Simulation summary

formula  system  method  remark  result
(Mg, Ta) co-doped monoclinic Hf0.5Zr0.5O2 (P21/c) with 6.25% Mg and 12.5% Ta on the cation sites  unstressed, disorder represented by a single Hf13Zr13Ta4Mg2O64 quasirandom cell  r2SCAN+rVV10  not checked against measurements  ⟨ε∞⟩ 4.75
gas-phase ion-pair formation e⁻ + GaH(NMe2)2 → GaH(NMe2)⁻ + NMe2⁺ (rearranged) + e⁻  -  CCSD(T)//ωB97X-D3(BJ)  not checked against measurements  thermodynamic energy threshold E_thr at 0 K 7.72 eV
bare Si0.5Ge0.5(100), with buckled dimers (p(2×2))  C atom (in C9H17HfN2; bonded to H, 2 C and Hf; one of 5 alike) of reacted HfCp(NMe2)3 (split into C9H17HfN2 (on Ge) and C2H6N (on Si)), coverage 0.82 per nm²  PBEsol ΔSCF on r2SCAN+rVV10 geometries  not checked against measurements; one random arrangement of the alloy; other products may be lower  BE(C 1s) − BE(C 1s of C bonded to H, 2 C and Hf in gaseous HfCp(NMe2)3) -0.21 eV
bare Ag(111)  ordered monolayer of the alkyne C20H38 (R-C≡CH → RCC* + ½ H2, R = octadecyl), 3.97 molecules per nm², 2 per cell  optB88-vdW on rev-vdW-DF2 geometries  this kind of calculation missed its lab check; such changes were mostly too negative; noisy by about 0.05 eV  coating-induced work function change -1.32 eV
Ru(10-10) with a terrace F coverage of 4.4 nm⁻²  etch step *RuF2 + *F → RuF3(g) (the Ru is an adatom, and takes F from the terrace), surface unit cell of 0.92 nm²  rev-vdW-DF2//r2SCAN+rVV10  not checked against measurements; its electronic state is in doubt; r2SCAN+rVV10's magnetism here may be an artefact; the open-shell product is less sure  ΔE_rxn including desorption of the products 4.79 eV; desorption energy of the gaseous reaction product 4.75 eV
bare W(110) slab  N atom (bonded to H and 2 C, and to W of the surface) of intact adsorbed HNMe2, at a coverage of 0.88/nm²  r2SCAN+rVV10  -  bond length d(N-H) 1.02 Å; bond length d(N-C) 1.48 Å; N(adsorbate)-W(surface) bond distance 2.31 Å; vertical position with respect to the top non-H surface atom prior to adsorption 2.4 Å
antipolar orthorhombic Pbca HfO2 with an yttrium cation fraction of 6.25% and a compensating oxygen-vacancy concentration of 1.56% of O sites  on a (001) polar-phase template at -2% epitaxial strain, in its own energetically favored orientation, one Hf30Y2O63 quasirandom configuration  DFT (r2SCAN)  not checked against measurements  shortest pseudocubic lattice parameter 4.945 Å; median of the three pseudocubic lattice parameters 5.156 Å; longest pseudocubic lattice parameter 5.260 Å
thermal ALD of Ir on Ir(100) from Ir(acetylacetonate)(CO)2, followed by HCOOH  doses: 10 Pa for 2 s then 100 Pa for 10 s, with 5 s purges, acac: acetylacetonate  a mean-field microkinetic model on RPBE//rev-vdW-DF2 (worse than guessing on published processes)  this model missed its lab check; the model has no sink for the precursor's carbon, so any that stays limits growth; no sign that the precursor is stable  maximum deposition temperature within the ALD window, scanned from 50 to 400 °C 400 °C